Simulation summary

CsKMgPb (P21/m) / SCAN+rVV10 (remark: doubtful: it includes the strain energy of another functional's geometry) / formation energy: -0.26 eV/atom
Hf2SnSe5Te (Cm), sheet, 1 layer / MS-PBEl (remark: doubtful: it includes the strain energy of another functional's geometry) / formation energy: -0.92 eV/atom
Ca3MgGe8O20 (Pm) / SevenNet-0 (machine-learned potential) / formation energy: -2.07 eV/atom
ZrNbPd12Sb2 (I4/mmm) / rev-vdW-DF2 (remark: doubtful: it includes the strain energy of another functional's geometry) / formation energy: -0.44 eV/atom